| Formula | Symmetry | System | Theory | Result | expt. |
|---|---|---|---|---|---|
| ZrNb₃ | Cmmm | -1.2% biaxial strain in the (001) plane | GGA-PBEsol | unit-cell edge length a 3.258 angstrom; b 4.722 angstrom; unit-cell edge length c 9.551 angstrom; crystallographic density Dx 8.362 g/cm³; mean NN distance 2.803 angstrom; shortest Zr–X distance (X in the first shell) 2.868 angstrom | - |
| AlIn₂Ga₃N₆ | Cm | +1.5% uniaxial strain along [100] | GGA-PBE | unit-cell edge length a 5.839 angstrom; b 9.923 angstrom; unit-cell edge length c 5.391 angstrom; crystallographic density Dx 5.846 g/cm³; mean NN distance 1.971 angstrom; shortest Ga–X distance (X in the first shell) 1.934 angstrom | - |
| Mo₂Ta₂CN₃ | P3m1 | - | GGA-PBE | unit-cell edge length a 2.928 angstrom; unit-cell edge length c 11.52 angstrom; crystallographic density Dx 11.81 g/cm³; mean NN distance 2.202 angstrom | - |
| InCu₇O₄ | C2/m | -3% biaxial strain in the (001) plane | r²SCAN | unit-cell edge length a 6.164 angstrom; b 5.790 angstrom; unit-cell edge length c 9.554 angstrom; crystallographic density Dx 6.174 g/cm³; mean NN distance 1.884 angstrom; shortest Cu–X distance (X in the first shell) 1.818 angstrom | - |
| InGa₃Al₂N₆ | Pm | - | r²SCAN | unit-cell edge length a 5.566 angstrom; b 3.207 angstrom; unit-cell edge length c 7.885 angstrom; crystallographic density Dx 5.451 g/cm³; mean NN distance 1.923 angstrom; lattice angle β of the conventional cell 90.15 ° | - |
| ordered Mg₀.₂₅Zn₀.₇₅O | Pmm2 | at 5 GPa | GGA-PBEsol | unit-cell edge length a 3.202 angstrom; b 6.381 angstrom; unit-cell edge length c 4.484 angstrom; crystallographic density Dx 5.155 g/cm³; mean NN distance 1.948 angstrom; shortest Mg–X distance (X in the first shell) 1.937 angstrom | - |
| ordered Hf₀.₅Ti₀.₅O₂ | I-4m2 | +1% uniaxial strain along [001] | GGA-PBEsol | unit-cell edge length a 3.866 angstrom; unit-cell edge length c 10.13 angstrom; crystallographic density Dx 6.371 g/cm³; mean NN distance 1.980 angstrom; shortest Hf–X distance (X in the first shell) 2.011 angstrom; longest Hf–X distance (X = first-shell neighbor) 2.142 angstrom | unstrained Hf0.5Ti0.5O2 (Pbcn): density = 7.21 g/cm³ |
| CoNiGeSi | Pmc2₁ | -2% uniaxial strain along [001] | GGA-PBEsol | unit-cell edge length a 3.314 angstrom; b 5.762 angstrom; unit-cell edge length c 5.134 angstrom; crystallographic density Dx 7.396 g/cm³; mean NN distance 2.279 angstrom; shortest Ge–X distance (X in the first shell) 2.310 angstrom | - |